Computed values

## orthorhombic BeAlB4 (Cmmm, #65)
PBE results
volume: 8.0 Å3/atom

## rhombohedral Rb2CaSn3O8 (R-3m, #166)
r²SCAN results
volume: 17.3 Å3/atom

## tetragonal BaGe2F (P4/nmm, #129)
PBEsol results
volume: 21.8 Å3/atom

## IrAl2Si (P-3m1)
r²SCAN results
volume: 14.7 Å3/atom

## trigonal Tl2CdBr8 (P-3, #147)
rev-vdW-DF2 results
volume: 36.7 Å3/atom

## LaBiO3 (P21/c)
r²SCAN results
volume: 17.2 Å3/atom

## TaAs (I41md)
r²SCAN+rVV10 results
volume: 17.2 Å3/atom

## CuIn3Ir2S8 (Imm2)
r²SCAN results
volume: 20.0 Å3/atom